Computed values

BiNiSe [P213] was studied in r2SCAN meta-GGA, where its interband ε2 (3 eV) equals 17 and its interband ε2 (5 eV) equals 7.6.

EuBe₁₃ [Fm3̄c, #226] was studied in r2SCAN meta-GGA, where its unscreened plasma energy of free electrons equals 2.91 eV, its lowest plasmon equals 16.85 eV, its plasmonic quality −ε1/ε2 at 633 nm equals 0.01, its sunlight absorbed by an opaque piece equals 45 %, its daylight through a 10 nm film equals 28 % and its mean interband ε2 from 800 to 2500 nm equals 34.

La₄RhTe₃ [P2/c, #13] was studied in r²SCAN+rVV10, where its mean Bader basin volume (La) equals 24.3 Å³, its mean Bader basin volume (Rh) equals 35.0 Å³ and its mean Bader basin volume (Te) equals 43.0 Å³.

Rb2KPuBr6 [P21/c] was studied in r²SCAN+U, where its formation energy equals -2.0 eV/atom.

LiTiI₄ [P2/m, #10] was studied in r²SCAN+U+rVV10 shifted to the HSE06 gap, where its refractive index at 589 nm (at 33° from c) equals 2.29, its refractive index at 589 nm (along b) equals 2.40 and its refractive index at 589 nm (at 33° from a) equals 2.60.

Within r²SCAN+rVV10, RbPuBr5 [C2/c] is found to have an electron density of states mass of 9.1 m_e, an effective density of conduction states at 300 K of 6.8e+20 per cm³, a distance to the next conduction band of its spin of 0.00 eV, a hole mass of 6.7 m_e, a hole density of states mass of 9.4 m_e and an effective density of valence states at 300 K of 7.2e+20 per cm³.

K₆Cl₅F [C2/m, #12] was studied in r²SCAN+rVV10, where its electron density of states mass equals 0.47 m_e, its effective density of conduction states at 300 K equals 8e+18 per cm³, its distance to the next conduction band equals 1.93 eV, its hole mass equals 4.9 m_e, its hole density of states mass equals 6.7 m_e and its effective density of valence states at 300 K equals 4.4e+20 per cm³.

Within r²SCAN+rVV10, FrKAt₂ [R3̄m, #166] is found to have a distance to the next valence band of 0.00 eV.